Computed values

At the r²SCAN level, ScCu2 (I4/mmm) (remark: metallic, and in good metals electrons carry most of the heat) shows an electronic part of the thermal conductivity at 300 K derived from the electrical resistivity via the W–F law of 58.00 W m-1 K-1, a Debye sound velocity of 2.93 km s⁻¹, a longitudinal sound velocity along the fastest direction of 5.82 km s⁻¹, a lowest elastic wave velocity along any direction of 1.75 km s⁻¹, an acoustic impedance Z (polycrystal) of 33.2 MRayl and a minimum lattice thermal conductivity at 300 K (Cahill model) of 0.87 W m-1 K-1.